DFT results

Crystal & Symmetry & Theory & ΔE_mix vs. P63mc SiC and P63mc GeC [meV/atom] \\
\hline
SiGe3C4 & Cm & hybrid DFT (HSE06) & 9.603 \\